Calculated properties

the gas-phase reaction Ni(tmeda)Cl2 → Ni(tmeda)Cl + Cl (tmeda: tetramethylethylenediamine) was studied in a collision-limit estimate on PBE0-D3(BJ) with Lindemann falloff (remark: not checked against measurements), where its lg(k_upper / s⁻¹) at 300 °C, 100 Pa of N2 equals -15.6. the gas-phase reaction CH3C(CH3)NCCH → CH3C(CH2)NCCH + H was studied in a collision-limit estimate on ωB97M-V//PBE0-D3(BJ) with Lindemann falloff (remark: not checked against measurements), where its lg(k_upper / s⁻¹) at 300 °C, 100 Pa of N2 equals -16.5. the gas-phase reaction CH3CH(CH3)NCH2 → CH3CHNCH2 + CH3 was studied in a collision-limit estimate on ωB97M(2)//PBE0-D3(BJ) with Lindemann falloff (remark: not checked against measurements), where its lg(k_upper / s⁻¹) at 300 °C, 100 Pa of N2 equals -10.3. the gas-phase reaction Co(acac)2 → Co(CH3C(O)CHCO)(acac) + CH3 (acac: acetylacetonate) was studied in a collision-limit estimate on ωB97M-V//PBE0-D3(BJ) with Lindemann falloff (remark: not checked against measurements; spin-contaminated; a ground state's spin is unsure), where its lg(k_upper / s⁻¹) at 300 °C, 100 Pa of N2 equals -13.5. Within a collision-limit estimate on PBE0-D3(BJ) with Lindemann falloff, the gas-phase reaction MoF5 → MoF4 + F (remark: not checked against measurements) is found to have a lg(k_upper / s⁻¹) at 300 °C, 100 Pa of N2 of -17.8. Within a collision-limit estimate on ωB97M(2)//PBE0-D3(BJ) with Lindemann falloff, the gas-phase reaction Al(CH3CH(CH2)CH3)2I → Al(CH3CH(CH2)CH3)I + CH3CH(CH2)CH3 (remark: not checked against measurements) is found to have a lg(k_upper / s⁻¹) at 300 °C, 100 Pa of N2 of -9.4. the gas-phase reaction Ru(EtCp)2 → Ru(EtCp) + EtCp was studied in a collision-limit estimate on r2SCAN-D4//PBE0-D3(BJ) with Lindemann falloff (remark: not checked against measurements), where its lg(k_upper / s⁻¹) at 300 °C, 100 Pa of N2 equals -29.4. the gas-phase reaction AlH2(acac) → AlH(acac) + H (acac: acetylacetonate) was studied in a collision-limit estimate on r2SCAN-D4//PBE0-D3(BJ) with Lindemann falloff (remark: not checked against measurements), where its lg(k_upper / s⁻¹) at 300 °C, 100 Pa of N2 equals -13.9. Within a collision-limit estimate on r2SCAN-D4//PBE0-D3(BJ) with Lindemann falloff, the gas-phase reaction Ni(CH2CHCH2)Cp → NiCp + CH2CHCH2 (remark: not checked against measurements) is found to have a lg(k_upper / s⁻¹) at 300 °C, 100 Pa of N2 of -11.1. Within a collision-limit estimate on r2SCAN-D4//PBE0-D3(BJ) with Lindemann falloff, the gas-phase reaction Al(CH3)I2 → Al(CH3)I + I (remark: not checked against measurements) is found to have a lg(k_upper / s⁻¹) at 300 °C, 100 Pa of N2 of -13.1. the gas-phase reaction Nb(N(CH3)2)5 → Nb(N(CH3)2)4 + N(CH3)2 was studied in a collision-limit estimate on ωB97M(2)//PBE0-D3(BJ) with Lindemann falloff (remark: not checked against measurements), where its lg(k_upper / s⁻¹) at 300 °C, 100 Pa of N2 equals -0.5. the gas-phase reaction Al(Me-amd)Cl2 → Al(CH3NC(CH3)NCH2)Cl2 + H (Me-amd: N,N'-dimethylacetamidinate) was studied in a collision-limit estimate on CCSD(T)//PBE0-D3(BJ) with Lindemann falloff (remark: not checked against measurements), where its lg(k_upper / s⁻¹) at 300 °C, 100 Pa of N2 equals -17.7. Within a collision-limit estimate on r2SCAN-D4//PBE0-D3(BJ) with Lindemann falloff, the gas-phase reaction Al(C2H5)2Br → Al(C2H5)Br + C2H5 (remark: not checked against measurements) is found to have a lg(k_upper / s⁻¹) at 300 °C, 100 Pa of N2 of -5.9. Within a collision-limit estimate on ωB97M(2)//PBE0-D3(BJ) with Lindemann falloff, the gas-phase reaction CH3CHCHC(CH3)O → CH3CHCHCO + CH3 (remark: not checked against measurements) is found to have a lg(k_upper / s⁻¹) at 300 °C, 100 Pa of N2 of -13.6. Within a collision-limit estimate on ωB97M-V//PBE0-D3(BJ) with Lindemann falloff, the gas-phase reaction IrO3 → IrO2 + O (remark: not checked against measurements; spin-contaminated) is found to have a lg(k_upper / s⁻¹) at 300 °C, 100 Pa of N2 of -22.1. the gas-phase reaction Al(CH3CH(CH2)CH3)2(N(CH3)2) → Al(CH3CH(CH2)CH3)2 + N(CH3)2 was studied in a collision-limit estimate on ωB97M-V//PBE0-D3(BJ) with Lindemann falloff (remark: not checked against measurements), where its lg(k_upper / s⁻¹) at 300 °C, 100 Pa of N2 equals -17.1. Within a collision-limit estimate on ωB97M(2)//PBE0-D3(BJ) with Lindemann falloff, the gas-phase reaction Al(CH3CH(CH2)CH3)2(CH3O) → Al(CH3CH(CH2)CH3)2 + CH3O (remark: not checked against measurements) is found to have a lg(k_upper / s⁻¹) at 300 °C, 100 Pa of N2 of -25.7. Within transition-state theory on ωB97M-V//PBE0-D3(BJ) with Lindemann falloff, the gas-phase reaction AlH2(iPr-amd) → AlH2(CH3) + CH3CH(CH3)NCNCH(CH3)CH3 (iPr-amd: N,N'-diisopropylacetamidinate) (remark: this method missed its lab check on main-group rates; the saddle lies below the separated products; a bond opens before this saddle, over an unknown barrier) is found to have a lg(k_upper / s⁻¹) at 300 °C, 100 Pa of N2 of -9.7. the gas-phase reaction Zn(C2H5)Cl → Zn(C2H5) + Cl was studied in a collision-limit estimate on ωB97M-V//PBE0-D3(BJ) with Lindemann falloff (remark: not checked against measurements), where its lg(k_upper / s⁻¹) at 300 °C, 100 Pa of N2 equals -24.4. Within a collision-limit estimate on r2SCAN-D4//PBE0-D3(BJ) with Lindemann falloff, the gas-phase reaction CH3N(CH3)CH2CHCH2 → CH3N(CH3)CHCHCH2 + H (remark: not checked against measurements) is found to have a lg(k_upper / s⁻¹) at 300 °C, 100 Pa of N2 of -9.6. the gas-phase reaction cyclo[C(CH2CH3)CH2CH2CH2CH2CH] → cyclo[C(CH2)CH2CH2CH2CH2CH] + CH3 was studied in a collision-limit estimate on r2SCAN-D4//PBE0-D3(BJ) with Lindemann falloff (remark: not checked against measurements), where its lg(k_upper / s⁻¹) at 300 °C, 100 Pa of N2 equals -6.0. Within a collision-limit estimate on CCSD(T)//PBE0-D3(BJ) with Lindemann falloff, the gas-phase reaction AlCl → Al + Cl (remark: not checked against measurements) is found to have a lg(k_upper / s⁻¹) at 300 °C, 100 Pa of N2 of -38.0. the gas-phase reaction MoCp(CO)2(NO) → Mo(CO)2(NO) + Cp was studied in a collision-limit estimate on ωB97M-V//PBE0-D3(BJ) with Lindemann falloff (remark: not checked against measurements; unsure, as CCSD(T) disagrees), where its lg(k_upper / s⁻¹) at 300 °C, 100 Pa of N2 equals -24.8. Within a collision-limit estimate on ωB97M-V//PBE0-D3(BJ) with Lindemann falloff, the gas-phase reaction MoO2Br2 → MoOBr2 + O (remark: not checked against measurements; unsure, as CCSD(T) disagrees) is found to have a lg(k_upper / s⁻¹) at 300 °C, 100 Pa of N2 of -33.3. the gas-phase reaction Al(CH3CH(CH2)CH3)2(hfac) → Al(CH3CH(CH2)CH3)(hfac) + CH3CH(CH2)CH3 (hfac: hexafluoroacetylacetonate) was studied in a collision-limit estimate on PBE0-D3(BJ) with Lindemann falloff (remark: not checked against measurements), where its lg(k_upper / s⁻¹) at 300 °C, 100 Pa of N2 equals 0.7. Within a collision-limit estimate on CCSD(T)//PBE0-D3(BJ) with Lindemann falloff, the gas-phase reaction RuOF4 → RuOF3 + F (remark: not checked against measurements) is found to have a lg(k_upper / s⁻¹) at 300 °C, 100 Pa of N2 of -9.0. the gas-phase reaction SiCl3CH2CHCH2 → SiCl3CHCHCH2 + H was studied in a collision-limit estimate on PBE0-D3(BJ) with Lindemann falloff (remark: not checked against measurements), where its lg(k_upper / s⁻¹) at 300 °C, 100 Pa of N2 equals -14.5. Within a collision-limit estimate on ωB97M(2)//PBE0-D3(BJ) with Lindemann falloff, the gas-phase reaction Rh(EtCp)(CO)2 → Rh(EtCp)(CO) + CO (remark: not checked against measurements; a ground state's spin is unsure) is found to have a lg(k_upper / s⁻¹) at 300 °C, 100 Pa of N2 of -2.9. Within a collision-limit estimate on ωB97M(2)//PBE0-D3(BJ) with Lindemann falloff, the gas-phase reaction Al(N(CH3)2)2Cp → Al(N(CH3)2)2 + Cp (remark: not checked against measurements) is found to have a lg(k_upper / s⁻¹) at 300 °C, 100 Pa of N2 of -9.3. Within a collision-limit estimate on ωB97M-V//PBE0-D3(BJ) with Lindemann falloff, the gas-phase reaction MoO2I → MoO2 + I (remark: not checked against measurements) is found to have a lg(k_upper / s⁻¹) at 300 °C, 100 Pa of N2 of -14.1. the gas-phase reaction SiBr2Cl2 → SiBrCl2 + Br was studied in a collision-limit estimate on PBE0-D3(BJ) with Lindemann falloff (remark: not checked against measurements), where its lg(k_upper / s⁻¹) at 300 °C, 100 Pa of N2 equals -17.1. Within a collision-limit estimate on r2SCAN-D4//PBE0-D3(BJ) with Lindemann falloff, the gas-phase reaction HCHO → HCO + H (remark: not checked against measurements) is found to have a lg(k_upper / s⁻¹) at 300 °C, 100 Pa of N2 of -20.9.